ZnCd2TeO6 (P2_1/c) was studied in G0W0 with the Wannier-Mott model (from r²SCAN) (remark: with the binding by the Wannier-Mott model), where its calculated optical gap by G0W0 and the Bethe-Salpeter equation equals 3.05 eV.